Crystal  Space group  System  Theory  Strain component in the direction normal to (110) [%]
NiFeLi2O4  No. 119  -0.8% (110) biaxial strain  GGA-PBEsol  0.437
CoMnSr2O6  No. 123  -0.5% (110) biaxial strain  GGA-PBE  0.316
Ge3C  No. 115  +2.4% (110) biaxial strain  GGA-PBEsol  -1.961
Ti2ZrSr3O9  No. 123  +2% (110) biaxial strain  r²SCAN  -1.272
Co7Mn  No. 123  +1% (110) biaxial strain  GGA-PBE  -0.707
TlSe-type InGaSe2  I4/mcm  -0.75% biaxial strain in the (110) plane  r²SCAN  0.631
Ti2CuZnSi4  P-4m2  +2.4% biaxial strain in the (110) plane  GGA-PBEsol  -0.865
Ti2KCP  No. 99  -2.25% (110) biaxial strain  GGA-PBEsol  0.847